First-principles data

Crystal, Case, Theory, Remark, Result
"Ge(100)-(2×1), with one H on each dimer atom", "etch step (*Ge)2(*GeH)Ge(CH3) + H2O(g) → (*Ge)2Ge(CH3)(OH) + *GeH2 (H2O breaking the Ge-Ge dimer bond), 1.28 nm² cell", transition-state theory on HSE06-D3(BJ)//r²SCAN+rVV10, r2SCAN+rVV10 missed its lab check on barriers, log10 of the elementary-step rate per free surface site in s⁻¹ from the gas at p = 1 Torr and T = 25 °C -18.9; log10 of the elementary-step rate per free surface site in s⁻¹ from the gas at p = 1 Torr and T = 250 °C -9.7; log10 of the elementary-step rate per free surface site in s⁻¹ from the gas at p = 1 Torr and T = 600 °C -4.7; common logarithm of the rate coefficient in s⁻¹ for crossing the barrier from the adsorbed state at 25 °C -12.6; common logarithm of the rate coefficient in s⁻¹ for crossing the barrier from the adsorbed state at 250 °C -2.5
α-cristobalite SiO2(101) slab terminated by 4.9 single Si–OH groups per nm² of surface, "etch step (*CH2)Si(CH3)3 + HCl(g) → *CH3 + SiCl(CH3)3(g) (HCl breaking the last Si-C back bond), 1.63 nm² cell", transition-state theory on HSE06-D3(BJ)//r²SCAN+rVV10 with a ωB97M-V cluster correction, r2SCAN+rVV10 missed its lab check on barriers; this method's largest rise lies between other states, log10 of the elementary-step rate per free surface site in s⁻¹ from the gas at p = 1 Torr and T = 25 °C -11.6; log10 of the elementary-step rate per free surface site in s⁻¹ from the gas at p = 1 Torr and T = 250 °C -5.7; log10 of the elementary-step rate per free surface site in s⁻¹ from the gas at p = 1 Torr and T = 600 °C -2.5; common logarithm of the rate coefficient in s⁻¹ for crossing the barrier from the adsorbed state at 25 °C -6.0; common logarithm of the rate coefficient in s⁻¹ for crossing the barrier from the adsorbed state at 250 °C 1.8; common logarithm of the rate coefficient in s⁻¹ for crossing the barrier from the adsorbed state at 600 °C 6.0
β-Si3N4(0001) terminated with 6.0 NH2 and 6.0 NH groups per nm², "reaction N-TaCl4* + N2H4 → N-TaCl3(NHNH2)* + HCl (co-reactant's ligand exchange; following N-H* + TaCl5 → N-TaCl4* + HCl; the grafted Ta is bonded to one N of the surface; one surface proton has also moved), 1.50 nm² cell", transition-state theory on RPBE//r²SCAN+rVV10, r2SCAN+rVV10 missed its lab check on barriers; a higher saddle may lie on the way; other bonds change too; the products lie above the transition state; this method's largest rise lies between other states, common logarithm of the reaction rate in s⁻¹ per open site under 1 Torr of reactant gas at 200 °C -10.1; common logarithm of the reaction rate in s⁻¹ per open site under 1 Torr of reactant gas at 300 °C -8.3; common logarithm of the reaction rate in s⁻¹ per open site under 1 Torr of reactant gas at 400 °C -7.0; common logarithm of the rate coefficient in s⁻¹ for reaction from the adsorbed state at T = 100 °C -5.7; common logarithm of the rate coefficient in s⁻¹ for reaction from the adsorbed state at T = 200 °C -2.1; common logarithm of the rate coefficient in s⁻¹ for reaction from the adsorbed state at T = 300 °C 0.2
"H/Si(001)-(2×1), H-covered everywhere but the reaction site", "reaction SiH3Cl(g) → SiH2Cl* + H* (dissociative adsorption) at neighbouring atoms of two dimers in one row (bare Si and bare Si), 2.36 nm² cell", transition-state theory on r²SCAN+rVV10, this method missed its lab check on barriers; a barrierless path may exist, "common logarithm of the barrier-crossing frequency per free site, in s⁻¹, from the gas at 1 Torr and 400 °C 4.2; common logarithm of the barrier-crossing frequency per free site, in s⁻¹, from the gas at 1 Torr and 600 °C 3.9; common logarithm of the barrier-crossing frequency per free site, in s⁻¹, from the gas at 1 Torr and 800 °C 3.7; common logarithm of the barrier-crossing frequency per free site, in s⁻¹, from the gas at 1 Torr and 1000 °C 3.7"